DFT results

r²SCAN+rVV10 gives (dimethylamino)trimethylsilane adsorbed on NH-covered TiN(111) with one group on every site that the next nitrogen layer would occupy (slab cell with a surface area of 0.93 nm²) a dipole moment change per cell upon adsorption (positive end outward = positive) of 0.06 e Å, a work function change ΔΦ on adsorption of -0.13 eV, a ΔZPE for adsorption of 0.04 eV and an entropy change on adsorption (harmonic approximation, 250 °C, 1 bar) of -181 J/(mol K). r²SCAN+rVV10 predicts that GeH4 adsorbed on methylated amorphous SiO2 (a model of SiOCH), with 2.8 Si-CH3 and 1.4 OH per nm² (1.45 nm² cell) (remark: one patch of a glass that a learned potential made; the slab may have a lower form) has a dipole moment change per cell upon adsorption (positive end outward = positive) of -0.06 e Å, a ΔZPE for adsorption of 0.03 eV and an entropy change on adsorption (harmonic approximation, 250 °C, 1 bar) of -108 J/(mol K). r²SCAN+rVV10 gives aniline adsorbed on amorphous HfO2 with 6.7 OH per 100 Å² of surface (slab cell with a surface area of 1.19 nm²) (remark: one patch of a glass that a learned potential made) a dipole moment change per cell upon adsorption (positive end outward = positive) of 0.21 e Å, a ΔZPE for adsorption of 0.08 eV and an entropy change on adsorption (harmonic approximation, 250 °C, 1 bar) of -194 J/(mol K). r²SCAN+rVV10 gives TiBr4 adsorbed on bare Ru(0001) surface (slab cell with a surface area of 1.01 nm²) (remark: the adsorbed molecule has a nearly broken bond) a dipole moment change per cell upon adsorption (positive end outward = positive) of 0.32 e Å, a work function change ΔΦ on adsorption of -0.63 eV, a ΔZPE for adsorption of 0.00 eV and an entropy change on adsorption (harmonic approximation, 250 °C, 1 bar) of -179 J/(mol K). r²SCAN+rVV10 gives MoCl5 adsorbed on native oxide of molybdenum, modeled as amorphous MoO3 with 4.1 OH per nm² (slab cell with a surface area of 1.46 nm²) (remark: one patch of a glass that a learned potential made) a dipole moment change per cell upon adsorption (positive end outward = positive) of -0.10 e Å, a ΔZPE for adsorption of 0.01 eV and an entropy change on adsorption (harmonic approximation, 250 °C, 1 bar) of -183 J/(mol K). r²SCAN+rVV10 gives (cyclopentadienyl)trimethoxohafnium adsorbed on bare Mo(110) surface (slab cell with a surface area of 1.12 nm²) a dipole moment change per cell upon adsorption (positive end outward = positive) of 0.69 e Å, a work function change ΔΦ on adsorption of -1.14 eV, a ΔZPE for adsorption of 0.05 eV and an entropy change on adsorption (harmonic approximation, 250 °C, 1 bar) of -291 J/(mol K). r²SCAN+rVV10 gives (ethylcyclopentadienyl)(pyrrolyl)ruthenium adsorbed on amorphous Al2O3 with 7.2 OH per 100 Å² of surface (slab cell with a surface area of 1.11 nm²) (remark: one patch of a glass that a learned potential made; the slab has a lower form) a dipole moment change per cell upon adsorption (positive end outward = positive) of 0.77 e Å, a ΔZPE for adsorption of 0.06 eV and an entropy change on adsorption (harmonic approximation, 250 °C, 1 bar) of -213 J/(mol K). r²SCAN+rVV10 gives butanethiol adsorbed on amorphous WO3 slab with a surface OH density of 4.1 per nm², modeling the native oxide on tungsten (slab cell with a surface area of 1.46 nm²) (remark: one patch of a glass that a learned potential made) a dipole moment change per cell upon adsorption (positive end outward = positive) of 0.29 e Å, a ΔZPE for adsorption of 0.04 eV and an entropy change on adsorption (harmonic approximation, 250 °C, 1 bar) of -173 J/(mol K). r²SCAN+rVV10 predicts that tetrakis(tert-butoxo)hafnium adsorbed on (0001) surface of β-Si3N4 with 6.0 OH and 6.0 NH groups per square nanometre (slab cell with a surface area of 1.50 nm²) (remark: the slab has a lower form) has a dipole moment change per cell upon adsorption (positive end outward = positive) of 1.21 e Å, a ΔZPE for adsorption of 0.06 eV and an entropy change on adsorption (harmonic approximation, 250 °C, 1 bar) of -259 J/(mol K). r²SCAN+rVV10 predicts that methoxo(methyl)bis(methylcyclopentadienyl)hafnium adsorbed on hydroxylated (-111) surface of monoclinic ZrO2, with 4.5 bridging OH groups per nm² (slab cell with a surface area of 1.33 nm²) (remark: includes a rearrangement of the surface) has a dipole moment change per cell upon adsorption (positive end outward = positive) of 0.31 e Å, a ΔZPE for adsorption of 0.12 eV and an entropy change on adsorption (harmonic approximation, 250 °C, 1 bar) of -262 J/(mol K). r²SCAN+rVV10 predicts that H2O adsorbed on a full inhibitor layer of 2,2,6,6-tetramethyl-3,5-heptanedione (enol) (bound by Hthd → C11H19O2* + ½ H2; 1.3 per nm²) on bare Cu(111) surface (slab cell with a surface area of 1.48 nm²) (remark: includes a rearrangement of the surface) has a dipole moment change per cell upon adsorption (positive end outward = positive) of -0.15 e Å, a work function change ΔΦ on adsorption of 0.19 eV, a ΔZPE for adsorption of 0.11 eV and an entropy change on adsorption (harmonic approximation, 250 °C, 1 bar) of -149 J/(mol K). r²SCAN+rVV10 predicts that ethanol adsorbed on bare Pt(111) surface (slab cell with a surface area of 1.07 nm²) (remark: its electronic state is in doubt) has a dipole moment change per cell upon adsorption (positive end outward = positive) of 0.53 e Å, a work function change ΔΦ on adsorption of -0.91 eV, a ΔZPE for adsorption of 0.02 eV and an entropy change on adsorption (harmonic approximation, 250 °C, 1 bar) of -155 J/(mol K). r²SCAN+rVV10 gives H2O adsorbed on a full inhibitor layer of bis(dimethylamino)dimethylsilane (bound by SiMe2(NMe2)2 → SiC4H12N* + C2H6N*; 1.3 per nm²) on bare W(110) surface (slab cell with a surface area of 1.48 nm²) a dipole moment change per cell upon adsorption (positive end outward = positive) of 0.07 e Å, a work function change ΔΦ on adsorption of -0.08 eV, a ΔZPE for adsorption of 0.08 eV and an entropy change on adsorption (harmonic approximation, 250 °C, 1 bar) of -146 J/(mol K). r²SCAN+rVV10 predicts that acetylacetone (enol) adsorbed on amorphous TiO2 with 4.1 OH per 100 Å² of surface (slab cell with a surface area of 1.46 nm²) (remark: one patch of a glass that a learned potential made) has a dipole moment change per cell upon adsorption (positive end outward = positive) of 0.71 e Å, a ΔZPE for adsorption of 0.03 eV and an entropy change on adsorption (harmonic approximation, 250 °C, 1 bar) of -198 J/(mol K). r²SCAN+rVV10 gives bis(acetylacetonato)dioxomolybdenum adsorbed on amorphous Ta2O5 with 4.7 OH per 100 Å² of surface (slab cell with a surface area of 1.27 nm²) (remark: one patch of a glass that a learned potential made; the slab has a lower form) a dipole moment change per cell upon adsorption (positive end outward = positive) of 0.66 e Å, a ΔZPE for adsorption of 0.08 eV and an entropy change on adsorption (harmonic approximation, 250 °C, 1 bar) of -263 J/(mol K). r²SCAN+rVV10 gives BCl3 adsorbed on Si(110) covered by a monolayer of hydrogen (one atom bound to each uppermost Si) (slab cell with a surface area of 1.25 nm²) a dipole moment change per cell upon adsorption (positive end outward = positive) of -0.01 e Å, a ΔZPE for adsorption of 0.01 eV and an entropy change on adsorption (harmonic approximation, 250 °C, 1 bar) of -138 J/(mol K). r²SCAN+rVV10 gives MoOCl4 adsorbed on 4H-SiC(0001) with 1 ML of H (one atop each surface Si) (slab cell with a surface area of 0.98 nm²) (remark: an electron probably moves on adsorption; on the hexagonally stacked one of this polytype's two terraces) a dipole moment change per cell upon adsorption (positive end outward = positive) of -0.08 e Å, a ΔZPE for adsorption of 0.01 eV and an entropy change on adsorption (harmonic approximation, 250 °C, 1 bar) of -163 J/(mol K). r²SCAN+rVV10 predicts that HfCl4 adsorbed on clean (110)-oriented NiAl surface (slab cell with a surface area of 0.92 nm²) has a dipole moment change per cell upon adsorption (positive end outward = positive) of -0.02 e Å, a work function change ΔΦ on adsorption of 0.03 eV, a ΔZPE for adsorption of 0.01 eV and an entropy change on adsorption (harmonic approximation, 250 °C, 1 bar) of -170 J/(mol K). r²SCAN+rVV10 gives BCl3 adsorbed on bare Ge(100) slab with buckled Ge–Ge dimers in p(2×2) periodicity (slab cell with a surface area of 1.28 nm²) (remark: the adsorbed molecule has a nearly broken bond) a dipole moment change per cell upon adsorption (positive end outward = positive) of -0.37 e Å, a ΔZPE for adsorption of -0.02 eV and an entropy change on adsorption (harmonic approximation, 250 °C, 1 bar) of -148 J/(mol K). r²SCAN+rVV10 gives Hf(NO3)4 adsorbed on bare Co(0001) (0.84 nm² cell) (remark: a lower, reacted state exists) a dipole moment change per cell upon adsorption (positive end outward = positive) of -0.17 e Å, a work function change ΔΦ on adsorption of 0.38 eV, a ΔZPE for adsorption of -0.07 eV and an entropy change on adsorption (harmonic approximation, 250 °C, 1 bar) of -224 J/(mol K).